First-principles data

With DFT-r2SCAN, we obtain for a neutral vacancy on the Al sublattice (site 2 of 2) in Al₂GaScN₄ (space group Pm, No. 6) (32-atom cell, from the pure elements) a formation enthalpy of 9.1 eV.

Calculations on SnGeO₄ (space group P4̄2₁m, No. 113) with rigid-ion Morse (force field) yield a volume of 11 Å3/atom.

Calculations on the (100) facet of SnPt₂Si (space group Pmn2₁, No. 31) (3.6 Å film) with DFT-PBEsol yield a specific surface energy of 1.1 J/m^2.

With PBEsol+D3, we obtain for Sb₄Se₃S₃ (space group Cm, No. 8) a mixing enthalpy with respect to R3̄m Sb₂S₃ and R3̄m Sb₂Se₃ of 7.136 meV/atom.